Within PET-MAD-S 1.6 (machine-learned potential), HgSSeZn [R3m] is found to have an elastic constant C44 of 18.56 GPa, a Voigt-Reuss-Hill Poisson ratio ν_VRH of 0.342, a polycrystalline P-wave velocity of 3.622 km s⁻¹, a transverse wave speed c_T in a polycrystalline solid of 1.776 km s⁻¹ and a Debye temperature from elastic constants of 204.9 K.

Within DFT-LDA, Cu₂MgTa [Fm3̄m] is found to have an elastic constant C44 of 100.5 GPa, a Voigt-Reuss-Hill Poisson ratio ν_VRH of 0.312, a polycrystalline P-wave velocity of 5.021 km s⁻¹, a transverse wave speed c_T in a polycrystalline solid of 2.625 km s⁻¹ and a Debye temperature from elastic constants of 363.3 K.

Within PET-OMAD-S (machine-learned potential), B₃NP₂ [P3m1] is found to have an elastic constant C44 of 140.2 GPa, a Voigt-Reuss-Hill Poisson ratio ν_VRH of 0.231, a Vickers hardness predicted by an empirical model of 19.68 GPa, a polycrystalline P-wave velocity of 10.93 km s⁻¹, a transverse wave speed c_T in a polycrystalline solid of 6.465 km s⁻¹ and a Debye temperature from elastic constants of 1002 K.

Within PET-OMat-S (machine-learned potential), GaRh₂Zr [I4/mmm] is found to have an elastic constant C44 of 76.69 GPa, a Voigt-Reuss-Hill Poisson ratio ν_VRH of 0.337, a polycrystalline P-wave velocity of 5.262 km s⁻¹, a transverse wave speed c_T in a polycrystalline solid of 2.611 km s⁻¹ and a Debye temperature from elastic constants of 347.4 K.